| Compound | Case | Functional | Remark | ECoN(Be) |
|---|---|---|---|---|
| Be-doped rock-salt MgO (8 Be replacing Mg in 16 formula units) | SG P1, 1 SQS cell, unstressed | r2SCAN+rVV10 | not checked against measurements; the rock-salt cell is probably only metastable; the rock-salt cell is far from its ideal form | 3.5 |